Simulation summary

We ran PBEsol+DMFT on VPdNi₂Ge₂ [P4mm, No. 99] (pressurized to 15 GPa) and found that its largest lasting moment of a d shell in the paramagnet is 0.660 μB, its largest instantaneous moment of a d shell is 2.025 μB and its mass enhancement of the quasiparticles is 1.448.

We ran r2SCAN+D3(BJ) on Mg₂SiSn [I4/mmm, No. 139] and found that its volume is 20 Å³/atom.

We ran r2SCAN meta-GGA on PtAuAgZn [P4mm, No. 99] and found that its formation energy is -0.3 eV/atom.

When SrH2PbO2BrCl [Cm] (+1% uniaxial strain along [100]) is calculated with r2SCANh, the calculated band gap is 4.4 eV.

We ran HSEsol on NiCu₄Sn [F4̄3m, No. 216] (lattice fixed to that of AuCu₄Sn) and found that its density of states within about 0.2 eV of the Fermi level is 0.477 states/eV per atom.

We ran PET-OMAD-S (machine-learned potential) on MgSc2In [Cmcm] and found that its formation energy is -0.3 eV/atom.

We ran RPA@r2SCAN on NbCoNiSi₂ [F222, No. 22] (remark: doubtful: it includes the strain energy of another functional's geometry) and found that its energy of mixing from NbNi2Si2 and NbCo2Si2 in the I4/mmm structure is 14.36 meV/atom.

When LiSeSbS [Pm, No. 6] is calculated with DFT (PBEsol), the formation energy is -0.7 eV/atom.

When CsRbAgSb [Ama2, No. 40] (+3% equibiaxial strain in (001)) is calculated with evGW@r2SCAN, the calculated smallest direct gap is 2.222 eV.

When CdY₂Ag [P4/mmm, No. 123] (-1.2% equibiaxial strain in (001)) is calculated with r2SCAN meta-GGA (remark: without LO-TO splitting), the highest zone-center phonon is 144 cm-1.

When Al2PAsO8 [Cmmm] is calculated with HSE06 hybrid DFT, the longest distance from P to its first shell of neighbours is 1.734 Å.

We ran SevenNet-l3i5 (machine-learned potential) on Hg₄SSe₂Te [Cmmm, No. 65] (remark: without LO-TO splitting) and found that its highest zone-center phonon is 180 cm-1.

When Ca₄Ga₂Al [R3̄m, No. 166] is calculated with r2SCAN-L, the calculated band gap is 0.0 eV.

We ran DFT (PBEsol) on La₂Fe₂O₃S₂ [I4/mmm, No. 139] and found that its formation energy is -2.1 eV/atom.

When InGaAlN3 [P3m1] is calculated with TASK (remark: doubtful), the hole mass (harmonic mean over directions) is 0.539 m_e.

When layered LiRhO₂ is calculated with RPA@r2SCAN, the formation energy is -1.4 eV/atom.

We ran r2SCAN meta-GGA on Ca₃GeF₂ [Cmcm, No. 63] and found that its density is 2.976 g/cm³, its mean distance to the nearest neighbour is 2.430 Å, its lattice constant a is 8.766 Å, its lattice constant b is 11.68 Å, its lattice constant c is 5.034 Å and its mean distance from the Ge site to its 8 nearest neighbours is 3.261 Å.

We ran HSE06+D3(BJ) on VS2 [R3m] (-3.6% uniaxial strain along [1-100], other dimensions held) and found that its magnetic moment is 0.3 μB/atom.

We ran DFT (PBEsol) on GeSe2 [P3121] and found that its highest zone-centre vibration of the computed cell is 277.4 cm⁻¹.

We ran optB88-vdW on Rb₂PdF₂Br₂ [Pmm2, No. 25] (remark: doubtful) and found that its hole mass (harmonic mean over directions) is 2.836 m_e.

We ran HSE12s on Mo₂PtPd₃ [Pmm2, No. 25] and found that its calculated band gap is 0.0 eV.

When Co₈N [Fm3̄m, No. 225] (+4.5% shear deformation between [001] and [110]) is calculated with PBEsol+SOC, the density of states within about 0.2 eV of the Fermi level is 1.162 states/eV per atom, the largest spin moment on one atom is 1.887 μB and the largest orbital moment on one atom, in size is 0.098 μB.

When chalcopyrite CuInS₂ is calculated with HSE06 hybrid DFT, the calculated band gap is 1.3 eV. In the lab, it shows a band gap of 1.54 eV (chalcopyrite).

We ran r2SCAN+rVV10 on TiWSSe3 [P3m1] (remark: without LO-TO splitting) and found that its highest zone-center phonon is 391 cm-1.